Computed values

With GGA-PBEsol, we obtain for the (11-20) surface of Li3InGa (R3m) (9.0 Å film) a surface formation energy of 0.77 J/m2.
Calculations on a (11$\bar{2}$0) slab of trigonal IrPd$_2$NiSi$_2$ (P3m1) (t$_{film}$ = 5.9 Å) with GGA-PBEsol yield a surface formation energy of 1.96 J/m2.
Calculations on a (100) slab of orthorhombic SrBiO$_2$Br (Cmcm) (t$_{film}$ = 5.9 Å) with MACE-MPA-0 (machine-learned potential) yield a surface formation energy of 0.69 J/m2.
Calculations on the (001) surface of VW2 (Fmmm) (19.5 Å film) with MACE-MPA-0 (machine-learned potential) yield a surface formation energy of 3.35 J/m2.
Calculations on a (101) slab of tetragonal LaRu$_2$P$_2$ (I4/mmm) (t$_{film}$ = 3.8 Å) with GGA-PBEsol yield a surface formation energy of 1.81 J/m2.
Calculations on a (0001) slab of rhombohedral Bi (t$_{film}$ = 15.3 Å) with LDA yield a surface formation energy of 0.37 J/m2. As measured, Bi (phase not stated) has a mean surface energy of 0.5 J/m² (513 K).
Calculations on a (0001) slab of hcp Cu (t$_{film}$ = 19.1 Å) with GGA-PBE yield a surface formation energy of 1.24 J/m2. As measured, Cu (fcc, Fm-3m) has a mean surface energy of 1.7 J/m².
Calculations on a (100) slab of tetragonal Zr$_3$Ga$_2$ (P4/mbm) (t$_{film}$ = 10.9 Å) with r²SCAN (remark: doubtful: it includes the strain energy of another functional's geometry) yield a surface formation energy of 2.15 J/m2.
Calculations on the (010) surface of Nb2O5 (Pmmn) (12.9 Å film) with GGA-PBE (remark: doubtful: it includes the strain energy of another functional's geometry) yield a surface formation energy of 0.60 J/m2.
Calculations on a (10$\bar{1}$0) slab of trigonal NiZnSn$_2$ (P$\bar{3}$m1) (t$_{film}$ = 10.8 Å) with LDA (remark: doubtful: it includes the strain energy of another functional's geometry) yield a surface formation energy of 1.01 J/m2.
Calculations on a (110) slab of zinc blende CdO (t$_{film}$ = 10.9 Å) with GGA-PBE yield a surface formation energy of 0.69 J/m2. When CdO (Fm-3m) is measured, the mean surface energy is 0.5 J/m² (rough surface enthalpy from heat of dissolution of powder, heat of solution calorimetry).
Calculations on a (100) slab of ferroelectric orthorhombic ZrO$_2$ (t$_{film}$ = 5.3 Å) with GGA-PBEsol (remark: doubtful: it includes the strain energy of another functional's geometry) yield a surface formation energy of 1.28 J/m2. Experimentally, ZrO2 (monoclinic, P21/c) has a mean surface energy of 1.9 J/m² (surface enthalpy, derived from calorimetric data).
Calculations on the (111) surface of Au3Zn (Pm-3m) (7.0 Å film) with GGA-PBEsol yield a surface formation energy of 0.93 J/m2.
Calculations on a (11$\bar{2}$0) slab of trigonal BeZnO$_2$ (P3m1) (t$_{film}$ = 7.4 Å) with GGA-PBE yield a surface formation energy of 0.49 J/m2.
With SCAN, we obtain for a (11$\bar{2}$0) slab of trigonal Hg$_3$S$_2$Te (P3m1) (t$_{film}$ = 8.8 Å) (remark: doubtful: it includes the strain energy of another functional's geometry) a surface formation energy of 0.10 J/m2.
With r²SCAN, we obtain for the (010) surface of NiSi (Pmmn) (6.5 Å film) a surface formation energy of 1.77 J/m2.
Calculations on a (11$\bar{2}$0) slab of hexagonal AlCu (P$\bar{6}$m2) (t$_{film}$ = 7.0 Å) with GGA-PBEsol (remark: doubtful: it includes the strain energy of another functional's geometry) yield a surface formation energy of 1.25 J/m2.
With GGA-PBE, we obtain for a (010) slab of monoclinic NbAs$_2$ (C2/m) (t$_{film}$ = 3.4 Å) a surface formation energy of 1.15 J/m2.
Calculations on a (100) slab of monoclinic ordered Sc$_{0.6}$Al$_{0.4}$N (C2/m) (t$_{film}$ = 6.9 Å) with GGA-PBE yield a surface formation energy of 1.70 J/m2.
With LDA, we obtain for a (001) slab of monoclinic AuAg$_3$ (C2/m) (t$_{film}$ = 9.8 Å) a surface formation energy of 1.33 J/m2.
Calculations on a (110) slab of rock salt InSe (t$_{film}$ = 10.5 Å) with PET-OMat-S (machine-learned potential) yield a surface formation energy of 0.18 J/m2.
Calculations on a (11$\bar{2}$0) slab of hexagonal TiCu (P$\bar{6}$m2) (t$_{film}$ = 8.1 Å) with GGA-PBEsol (remark: doubtful: it includes the strain energy of another functional's geometry) yield a surface formation energy of 1.70 J/m2.
With PET-OMat-S (machine-learned potential), we obtain for a (100) slab of orthorhombic ZrNiSi$_2$ (Pmn2$_1$) (t$_{film}$ = 7.7 Å) a surface formation energy of 1.38 J/m2.
With PBE+D3, we obtain for a (100) slab of tetragonal Ag$_2$InGaSe$_4$ (I$\bar{4}$) (t$_{film}$ = 12.0 Å) (remark: doubtful: it includes the strain energy of another functional's geometry) a surface formation energy of 0.80 J/m2.
With SevenNet-0 (machine-learned potential), we obtain for the (110) surface of B2 NiMn (Pm-3m) (12.2 Å film) a surface formation energy of 1.46 J/m2.
With PW91, we obtain for the (0001) surface of beta-Si3N4 (P63/m) (5.8 Å film) (remark: doubtful: it includes the strain energy of another functional's geometry) a surface formation energy of 2.61 J/m2. When Si3N4 (phase not stated) is measured, the mean surface energy is 1.8 J/m² (powder, clean, not oxidised).
With PBE+D3(BJ), we obtain for a (111) slab of L12 Ag$_3$In (t$_{film}$ = 7.3 Å) (remark: doubtful: it includes the strain energy of another functional's geometry) a surface formation energy of 1.09 J/m2.
Calculations on a (100) slab of tetragonal Pb$_4$SnSe$_5$ (I4/mmm) (t$_{film}$ = 8.5 Å) with GGA-PBE (remark: doubtful: it includes the strain energy of another functional's geometry) yield a surface formation energy of 0.28 J/m2.
Calculations on a (001) slab of alpha-cristobalite-like CO$_2$ (t$_{film}$ = 16.9 Å) with r²SCAN+D3(BJ) yield a surface formation energy of -0.40 J/m2.
With r²SCAN, we obtain for the (010) surface of W3SiGe5 (Fmm2) (14.1 Å film) (remark: doubtful: it includes the strain energy of another functional's geometry) a surface formation energy of 1.82 J/m2.
Calculations on a (110) slab of chalcopyrite ZnSnAs$_2$ (t$_{film}$ = 6.2 Å) with SCAN (remark: doubtful: it includes the strain energy of another functional's geometry) yield a surface formation energy of 0.70 J/m2.
Calculations on a (11$\bar{2}$0) slab of rhombohedral Zr$_2$PtNiSn$_2$ (R3m) (t$_{film}$ = 4.4 Å) with MACE-MPA-0 (machine-learned potential) yield a surface formation energy of 1.53 J/m2.